When NiPt2(100) [I4/mmm, no. 139] (slab thickness = 6.8 Å) is calculated with HSE06 hybrid DFT, the net spin moment is 0.69 μ_B/atom.